compound & space group & system & method & remark & mass-weighted structural difference ΔQ = (Σ m_i ΔR_i²)^½ between charge states 0 and -1 [amu^½ Å] & max. atomic displacement, 0/-1 [Å] \\
\hline
MgO & Fm-3m & interstitial O, net spin 0 μB at charge 0 and 1 μB at charge -1 & HISS & one charge is never the lowest (negative U) & 1.93 & 0.24 \\